compound; space group; case; theory; remark; result; measured
MgBeSe2; I-42d, tetragonal; Sb incorporated on the Se sublattice, 1 out of 16; DFT (r2SCAN); -; "lattice constant a 5.666 Å; lattice constant c 10.83 Å; mean distance from the doped site to its 2 nearest neighbours 2.407 Å; change in volume per atom 1.891 %"; -
Ruddlesden-Popper Ba2SnO4; I4/mmm, tetragonal; Pb incorporated on the Sn sublattice, 1 out of 5; hybrid DFT (HSE06); -; "lattice constant a 4.186 Å; lattice constant c 13.24 Å; mean distance from the doped site to its 6 nearest neighbours 2.147 Å; change in volume per atom 1.485 %"; -
Cu4Zn5; I4/mmm; -; DFT (r2SCAN); -; "lattice constant a 7.942 Å; lattice constant c 3.617 Å"; -
Ca5In; P4/mmm, tetragonal; -; DFT (r2SCAN); -; "lattice constant a 3.894 Å; lattice constant c 15.07 Å"; -
GaAl2P3; C222_1, orthorhombic; -; hybrid DFT (HSE06); -; "lattice constant a 5.472 Å; lattice constant b 16.42 Å; lattice constant c 5.474 Å; density 2.925 g/cm³; mean distance to the nearest neighbour 2.369 Å; shortest distance between two atoms 2.369 Å"; -
InGa5Sb6; P2; Ti substituting for Ga (site 2 of 3), 1 in 10; DFT (r2SCAN); -; "lattice constant a 6.195 Å; lattice constant b 6.287 Å; lattice constant c 9.787 Å; mean distance from the doped site to its 4 nearest neighbours 2.719 Å; change in volume per atom 1.057 %"; -
HfTiNiSi2; I-4m2, tetragonal; Zr incorporated on the Hf sublattice, 1 out of 5; DFT (r2SCAN); -; "lattice constant a 3.807 Å; lattice constant c 10.54 Å; mean distance from the doped site to its 16 nearest neighbours 3.098 Å; change in volume per atom 0.327 %"; -
SrCu2Si2; I4/mmm, tetragonal; -; DFT (r2SCAN); -; "lattice constant a 4.170 Å; lattice constant c 9.915 Å"; a = 4.2, c = 10 Å (ThCr2Si2 type)
SrAuZnSi2; I-4m2, tetragonal; -; DFT (r2SCAN); -; "lattice constant a 4.314 Å; lattice constant c 10.35 Å"; -
Hf5Ga2Sb; Fmmm; Sn substituting for Sb, 1 in 4; DFT (r2SCAN); -; "lattice constant a 10.13 Å; lattice constant b 10.14 Å; lattice constant c 12.46 Å; mean distance from the doped site to its 10 nearest neighbours 3.008 Å; change in volume per atom 0.232 %"; -
ThCr2Si2-type NpCo2Si2; -; As incorporated on the Si sublattice, 1 out of 10; DFT (PBEsol); not the ground state; "lattice constant a 3.809 Å; lattice constant c 9.760 Å; mean distance from the doped site to its 5 nearest neighbours 2.343 Å; change in volume per atom 0.601 %"; -
WAl5; P6_322, hexagonal; Ti incorporated on the Al sublattice (site 1 of 3), 1 out of 40; DFT (r2SCAN); -; "lattice constant a 4.871 Å; lattice constant c 8.844 Å; mean distance from the doped site to its 12 nearest neighbours 2.795 Å; change in volume per atom 0.218 %"; -
Al4Zr2C5; R-3m, rhombohedral; -; DFT (PBEsol); -; "lattice constant a 3.331 Å; lattice constant c 40.83 Å"; -
Ba2In2O5; Ima2, orthorhombic; P incorporated on the O sublattice (site 2 of 3), 1 out of 20; hybrid DFT (HSE06); -; "lattice constant a 16.45 Å; lattice constant b 6.411 Å; lattice constant c 6.021 Å; mean distance from the doped site to its 2 nearest neighbours 2.464 Å; change in volume per atom 4.028 %"; -
SnGe2SSe2; P3m1, trigonal; -; DFT (r2SCAN); -; "lattice constant a 3.952 Å; lattice constant c 21.56 Å"; -
Sr2Rh5Zn5; Pmmm, orthorhombic; -; DFT (r2SCAN); -; "lattice constant a 4.016 Å; lattice constant b 5.588 Å; lattice constant c 9.290 Å"; -
MgSeO4; I-4, tetragonal; N incorporated on the O sublattice, 1 out of 16; hybrid DFT (HSE06); -; "lattice constant a 5.438 Å; lattice constant c 7.896 Å; mean distance from the doped site to its nearest neighbour 1.729 Å; change in volume per atom 1.054 %"; -
SnSi2Ge3; P-4m2, tetragonal; Sb incorporated on the Ge sublattice (site 2 of 4), 1 out of 12; DFT (r2SCAN); -; "lattice constant a 4.089 Å; lattice constant c 17.34 Å; mean distance from the doped site to its 4 nearest neighbours 2.616 Å; change in volume per atom 2.404 %"; -
Ca4LaSe5; I4/mmm, tetragonal; -; DFT (r2SCAN); -; "lattice constant a 4.225 Å; lattice constant c 29.91 Å"; -
TaNbO5; C2/m, monoclinic; vanadium incorporated on the Nb sublattice, 1 out of 4; DFT (r2SCAN); -; "lattice constant a 13.54 Å; lattice constant b 7.626 Å; lattice constant c 3.835 Å; mean distance from the doped site to its 6 nearest neighbours 1.938 Å; change in volume per atom -1.972 %"; -
RbCdZrF7; Cmcm, orthorhombic; K incorporated on the Rb sublattice, 1 out of 4; DFT (r2SCAN); -; "lattice constant a 6.796 Å; lattice constant b 10.92 Å; lattice constant c 8.465 Å; mean distance from the doped site to its 10 nearest neighbours 2.978 Å; change in volume per atom -2.584 %"; -
Ba4CaInAl5; P-6m2; -; DFT (r2SCAN); -; "lattice constant a 6.031 Å; lattice constant c 10.93 Å"; -
LiBa3Nb2O9; P-3m1, trigonal; -; DFT (r2SCAN); -; "lattice constant a 5.817 Å; lattice constant c 7.183 Å"; -
Heusler Co2MnGa; Fm-3m; Au substituting for Ga, 1 in 8; DFT (r2SCAN); -; "lattice constant a 5.726 Å; mean distance from the doped site to its 8 nearest neighbours 2.525 Å; change in volume per atom 2.585 %"; -
AuCu2Sn3; P-3m1, trigonal; Ge incorporated on the Sn sublattice (site 2 of 3), 1 out of 18; DFT (r2SCAN); -; "lattice constant a 4.194 Å; lattice constant c 15.59 Å; mean distance from the doped site to its 6 nearest neighbours 2.680 Å; change in volume per atom -0.935 %"; -
Sr2SnO4; P42/ncm; Se substituting for O (site 1 of 3), 1 in 16; DFT (r2SCAN); -; "lattice constant a 6.048 Å; lattice constant c 12.24 Å; mean distance from the doped site to its 2 nearest neighbours 2.491 Å; change in volume per atom 7.423 %"; -
MoSTe; P3m1; -; r2SCAN+rVV10; -; "lattice constant a 3.352 Å; lattice constant c 20.00 Å"; -
Ag2RhBr6; P-31m, trigonal; -; r2SCAN+D3(BJ); -; "lattice constant a 6.779 Å; lattice constant c 6.023 Å"; -
L21 MnIr2Ga; -; Cu incorporated on the Mn sublattice, 1 out of 8; DFT (r2SCAN); -; "lattice constant a 6.039 Å; mean distance from the doped site to its 8 nearest neighbours 2.599 Å; change in volume per atom -0.299 %"; -
trirutile NiTa2O6; -; Cd incorporated on the Ni sublattice, 1 out of 4; DFT (r2SCAN); -; "lattice constant a 4.762 Å; lattice constant c 9.184 Å; mean distance from the doped site to its 6 nearest neighbours 2.228 Å; change in volume per atom 2.578 %"; -
AgCu2Al4; R-3m, rhombohedral; Hg incorporated on the Al sublattice (next to 12 Al), 1 out of 16; DFT (r2SCAN); -; "lattice constant a 2.803 Å; lattice constant c 46.41 Å; mean distance from the doped site to its 12 nearest neighbours 2.867 Å; change in volume per atom 1.646 %"; -
Nb2Cu3Al; P6_3/mmc, hexagonal; -; DFT (r2SCAN); -; "lattice constant a 4.956 Å; lattice constant c 7.931 Å; density 7.942 g/cm³; mean distance to the nearest neighbour 2.567 Å; shortest distance between two atoms 2.410 Å"; -